First-principles data

Calculations on a neutral In-on-Cu antisite in CuInTe2 (R3m) (28-atom cell, from the pure elements) with SevenNet-l3i5 (machine-learned potential) yield a formation energy of -0.14 eV. With r2SCAN+SOC, we obtain for a neutral missing Te atom (v_{Te}) in Hf₂BTe (No. 166) (28-atom supercell) a density of states within about 0.4 eV of the Fermi level of 0.388 states/eV per atom. With PET-OMat-S (machine-learned potential), we obtain for Fe₃Co₄Ge₂ (No. 164) a shear modulus (Hill average) of 73.86 GPa, a Young's modulus (Hill average) of 193.5 GPa, an elastic constant C11 of 303.6 GPa, an elastic constant C12 of 122.8 GPa, an elastic constant C13 of 91.60 GPa and an elastic constant C33 of 307.5 GPa. With r2SCAN+SOC, we obtain for Zr₆RhSb₂ (No. 157) a density of states within about 0.4 eV of the Fermi level of 0.748 states/eV per atom. Calculations on MnFeAl (No. 129) with vdW-DF-cx yield a density of states within about 0.2 eV of the Fermi level of 0.983 states/eV per atom, a spin polarisation near the Fermi level of 31.85 % and a largest spin moment on one atom of 1.682 μB. Calculations on Zn substituting for In (6-fold site) in Ba2In2O5 (Ima2) (1 in 8) with DFT-PBEsol (remark: doubtful: the moment doesn't fit the electron count, so bands are partly filled on this k-mesh) yield a net spin moment of the cell of 0.666 μB and a largest spin moment on one atom of 0.095 μB. Calculations on Cu₅Au₃In (No. 44) with SOGGA yield a density of states within about 0.4 eV of the Fermi level of 0.316 states/eV per atom and an energy of mixing from Cu8In and Au8In in the I4/mmm structure of -31.37 meV/atom. Calculations on a neutral S interstitial (Sᵢ) in BSF (No. 11) (pure-element reservoirs, 24-atom supercell) with r2SCAN+D3(BJ) yield a formation energy of 1.69 eV. With DFT-HSE06, we obtain for Y₄N₃(112̄0) surface (No. 166) (thickness t = 8.6 Å) (remark: doubtful: it includes the strain energy of another functional's geometry) a surface energy of 1.86 J/m². With MACE-MPA-0 (machine-learned potential), we obtain for Ti3Mo2Co (P4/mmm) an elastic constant C44 of 22.46 GPa, a Poisson's ratio (Hill average) of 0.407, a longitudinal speed of sound in a polycrystal of 5.075 km/s, a transverse speed of sound in a polycrystal of 2.007 km/s and an elastic Debye temperature of 274.6 K. Calculations on Cr₂Pd₆Ni(0 1 0) surface (No. 69) (thickness t = 11.1 Å) with DFT-r2SCAN (remark: not the ground state) yield a magnetic moment of 0.86 μB per atom. Calculations on Mn incorporated on the Al sublattice (Mn_{Al}) in purple plague (AuAl₂) (No. 225) (sublattice concentration 1/16) with MS-B86bl yield a substitution energy of 0.85 eV. With DFT-HSE06, we obtain for Mg₂IrAl₃ (No. 166) a density of states within about 0.4 eV of the Fermi level of 0.303 states/eV per atom. Calculations on CaPbMo2O8 (I-4) with DFT-PBEsol yield a static dielectric constant of 16.7. With DFT-HSE06, we obtain for the (0001) surface of Ti6Al2O (P-3m1) (9.3 Å film) a calculated band gap of 0.00 eV. Calculations on Br incorporated on the S sublattice (Br_{S}) (site 3 of 4) in TiSn₃S₈ (No. 164) (sublattice concentration 1/24) with DFT-r2SCAN (remark: doubtful: the moment doesn't fit the electron count, so bands are partly filled on this k-mesh) yield a net spin moment of the cell of 0.625 μB and a largest spin moment on one atom of 0.093 μB. Calculations on MnIr₂Ni₆ (No. 2) with PET-OMat-S (machine-learned potential) (remark: not the ground state) yield a formation energy of -0.04 eV per atom. With BLYP, we obtain for FeRuPd₆Ni₄ (No. 12) a density of states within about 0.4 eV of the Fermi level of 1.260 states/eV per atom, a spin polarisation near the Fermi level of -38.21 % and a largest spin moment on one atom of 3.163 μB. Calculations on a neutral Ga vacancy (4-fold site) in BaPtGa3 (I4mm) (25-atom cell) with DFT-HSE06 yield a density of states within about 0.4 eV of the Fermi level of 0.423 states/eV per atom. With r2SCAN+SOC, we obtain for CaNi₄Ge₆(1 0 0) surface (No. 121) (thickness t = 9.4 Å) a calculated band gap of 0.00 eV. With DFT-HSE06, we obtain for Tl₂HgSiTe₄ (No. 121) a calculated smallest direct gap of 0.859 eV and a hole mass (harmonic mean over directions) of 0.377 m_e. With rMS-RPBEl, we obtain for Fe6Pt3PdNi2 (P4/mmm) a density of states within about 0.4 eV of the Fermi level of 0.667 states/eV per atom, a spin polarisation near the Fermi level of -48.39 % and a largest spin moment on one atom of 3.018 μB. Calculations on Ni incorporated on the Al sublattice (Ni_{Al}) in LiCd₂AlSe₄ (No. 82) (sublattice concentration 1/5) with DFT-HSE06 yield a substitution energy of 2.81 eV. Calculations on a neutral missing N atom (v_{N}) (next to 6 Sc) in Sc₂InGaN₄ (No. 160) (pure-element reservoirs, 32-atom supercell) with DFT-PBEsol yield a formation energy of 4.24 eV.